Compound	System	Functional	Remark	Additional s electron count in the atom's sphere compared with its defect-free value
non-crystalline InGaZnO4	In atom (with a share of the trapped electrons; neighbours O at 2.05, 2.22, 2.31, 2.32 and 2.47 Å; nearest metal In at 2.84 Å; 2.14 Å from the defect) at an O vacancy (charge 0; the missing O was bonded to 3 In and 1 Zn; nearest metals In at 1.3 Å, In at 2.1 Å, Zn at 2.2 Å, In at 2.9 Å and Ga at 3.0 Å)	DFT-r2SCAN	a learned potential made the glass	0.09